Calculated properties

Mg2Y6Ga3Si (I4mm, #107), (001) biaxial strain, ε = -2.4% by PBEsol → wavenumber of the lowest-lying optical phonon at the Brillouin zone centre (negative if imaginary) 78.20 cm^-1